Calculated properties

HSE06 hybrid DFT gives AgTe2Tm (P-421m) a high-frequency dielectric constant of 9.24, a real part of the refractive index of 3.04, a refractive index anisotropy (Δn) of 0.130, a normal-incidence reflectance below the band gap of 0.255 and an electronic contribution to the polarizability of 19.8 Å³ per formula unit.

HSE06 hybrid DFT predicts that B25Mg2 (P-4n2) has a high-frequency dielectric constant of 8.62, a real part of the refractive index of 2.94, a refractive index anisotropy (Δn) of 0.150, a normal-incidence reflectance below the band gap of 0.242 and an electronic contribution to the polarizability of 35.5 Å³ per formula unit.

HSE06 hybrid DFT gives Ag(C4H4N2)(NO2) (C2/c) a high-frequency dielectric constant of 3.07, a real part of the refractive index of 1.75, a refractive index anisotropy (Δn) of 0.306, a normal-incidence reflectance below the band gap of 0.075 and an electronic contribution to the polarizability of 13.9 Å³ per formula unit.

r2SCAN meta-GGA predicts that Mg2VO3(PO4) (Cm) has a high-frequency dielectric constant of 3.29, a vibrational part of the static dielectric constant of 6.60, a real part of the refractive index of 1.81, a refractive index anisotropy (Δn) of 0.105, a normal-incidence reflectance below the band gap of 0.083 and an electronic contribution to the polarizability of 12.9 Å³ per formula unit.

HSE06 hybrid DFT predicts that FNbO2 (Ima2) has a high-frequency dielectric constant of 3.90, a real part of the refractive index of 1.98, a refractive index anisotropy (Δn) of 0.306, a normal-incidence reflectance below the band gap of 0.107 and an electronic contribution to the polarizability of 7.03 Å³ per formula unit.

HSE06 hybrid DFT predicts that 1T-CCl2Gd2 (P-3m1) has a high-frequency dielectric constant of 6.17, a real part of the refractive index of 2.48, a refractive index anisotropy (Δn) of 0.717, a normal-incidence reflectance below the band gap of 0.181 and an electronic contribution to the polarizability of 17.0 Å³ per formula unit.

HSE06 hybrid DFT gives SrCa2N2 (P-3m1) a high-frequency dielectric constant of 5.16, a real part of the refractive index of 2.27, a refractive index anisotropy (Δn) of 0.069, a normal-incidence reflectance below the band gap of 0.151 and an electronic contribution to the polarizability of 12.8 Å³ per formula unit.

In experiments on FeMgO6Si2 (phase not stated), the refractive index is 1.7268 (at 589 nm, greatest principal value). r2SCAN+U and HSE06 predicts that FeMgO6Si2 (C2/c) has a high-frequency dielectric constant of 2.85, a vibrational part of the static dielectric constant of 4.15, a real part of the refractive index of 1.69, a refractive index anisotropy (Δn) of 0.011, a normal-incidence reflectance below the band gap of 0.066 and an electronic contribution to the polarizability of 10.1 Å³ per formula unit.

r2SCAN meta-GGA predicts that B2HfO6Sn (R-3) has a high-frequency dielectric constant of 4.12, a vibrational part of the static dielectric constant of 69.7, a real part of the refractive index of 2.03, a refractive index anisotropy (Δn) of 0.089, a normal-incidence reflectance below the band gap of 0.116 and an electronic contribution to the polarizability of 14.7 Å³ per formula unit.

HSE06 hybrid DFT predicts that Ba2YAg5S6 (C2/m) has a high-frequency dielectric constant of 6.02, a real part of the refractive index of 2.45, a refractive index anisotropy (Δn) of 0.087, a normal-incidence reflectance below the band gap of 0.177 and an electronic contribution to the polarizability of 48.7 Å³ per formula unit.

HSE06 hybrid DFT predicts that GeLaO6Sb (P312) has a high-frequency dielectric constant of 3.52, a real part of the refractive index of 1.88, a refractive index anisotropy (Δn) of 0.061, a normal-incidence reflectance below the band gap of 0.093 and an electronic contribution to the polarizability of 13.0 Å³ per formula unit.

HSE06 hybrid DFT gives AsCa3Cl3 (Pm-3m) a high-frequency dielectric constant of 3.94, a real part of the refractive index of 1.99, a refractive index anisotropy (Δn) of 0.000, a normal-incidence reflectance below the band gap of 0.109 and an electronic contribution to the polarizability of 22.1 Å³ per formula unit.